First-principles data

A C atom (in C14H17Ru; bonded to H and 2 C, and to Ir of the surface; one of 2 alike) of reacted Ru(EtCp)2 (split into C14H17Ru (on Ir) and H (on Ir)) on bare Ir(111) (coverage 0.98 per nm²) was studied in r2SCAN ΔSCF on r2SCAN+rVV10 geometries (remark: its lab check passed, but had no case like this; other products may be lower), where its binding energy Eb of the carbon 1s level with respect to the Fermi energy after calibration to one experimental line equals 284.10 eV.